First-principles data

When Be12Ta (I4/mmm, no. 139) is calculated with DFT-PBEsol, the E_f is -0.14 eV/atom.